Compound & Space group & Case & Method & Remark & ¹⁷⁷Hf A-tensor eigenvalue of smallest magnitude [MHz] & Intermediate-magnitude principal value of the ¹⁷⁷Hf hyperfine tensor [MHz] & ¹⁷⁷Hf principal hyperfine coupling constant (largest in magnitude) [MHz] \\
\hline
monoclinic HfO$_2$ & #14 & niobium-for-hafnium substitution paired with a barium-for-hafnium substitution, charge 0, spin 1/2, about C1 symmetry, nucleus: Hf with 7 O at 2.00 to 2.77 Å, 2.77 Å from the atom with the most spin & HSE06 & this charge is never the stable one; the isotropic part lacks core polarization & -14.2 & -15.1 & -15.4 \\